Pd5Ag4Au in P4/mmm, No. 123 | r²SCAN (remark: metallic, and in good metals electrons carry most of the heat) | bulk over shear modulus: 3.33 | longitudinal sound speed: 4.12 km/s | transverse sound speed: 1.91 km/s | mean sound speed: 2.15 km/s | Debye temperature: 254 K | minimum lattice thermal conductivity: 0.69 W/(m K)
Sr3FeSbO7 in I4mm | r²SCAN+U | bulk over shear modulus: 1.72 | longitudinal sound speed: 6.17 km/s | transverse sound speed: 3.53 km/s | mean sound speed: 3.92 km/s | Debye temperature: 488 K | minimum lattice thermal conductivity: 1.3 W/(m K)
MnPdS4 in Imma, No. 74 | r²SCAN | bulk over shear modulus: 1.84 | longitudinal sound speed: 4.58 km/s | transverse sound speed: 2.57 km/s | mean sound speed: 2.86 km/s | Debye temperature: 317 K | minimum lattice thermal conductivity: 0.75 W/(m K)
Ti5ZnIn4 in P4/mmm, No. 123 | r²SCAN (remark: metallic, and in good metals electrons carry most of the heat) | bulk over shear modulus: 1.58 | longitudinal sound speed: 5.19 km/s | transverse sound speed: 3.04 km/s | mean sound speed: 3.37 km/s | Debye temperature: 380 K | minimum lattice thermal conductivity: 0.90 W/(m K)
Ca2PdPt3Ge4 in P-4m2 | r²SCAN (remark: metallic, and in good metals electrons carry most of the heat) | bulk over shear modulus: 4.34 | longitudinal sound speed: 4.02 km/s | transverse sound speed: 1.69 km/s | mean sound speed: 1.91 km/s | Debye temperature: 214 K | minimum lattice thermal conductivity: 0.58 W/(m K)
Ca2Mg3Pt2In in Cm | r²SCAN (remark: metallic, and in good metals electrons carry most of the heat) | bulk over shear modulus: 2.11 | longitudinal sound speed: 3.93 km/s | transverse sound speed: 2.12 km/s | mean sound speed: 2.36 km/s | Debye temperature: 249 K | minimum lattice thermal conductivity: 0.57 W/(m K)
Ca8Rh2Ag in Cm, No. 8 | r²SCAN (remark: metallic, and in good metals electrons carry most of the heat) | bulk over shear modulus: 2.74 | longitudinal sound speed: 3.60 km/s | transverse sound speed: 1.78 km/s | mean sound speed: 2.00 km/s | Debye temperature: 191 K | minimum lattice thermal conductivity: 0.41 W/(m K)
Sc4Ga2Al5 in P2/m, No. 10 | r²SCAN (remark: metallic, and in good metals electrons carry most of the heat) | bulk over shear modulus: 1.47 | longitudinal sound speed: 6.65 km/s | transverse sound speed: 3.97 km/s | mean sound speed: 4.39 km/s | Debye temperature: 494 K | minimum lattice thermal conductivity: 1.2 W/(m K)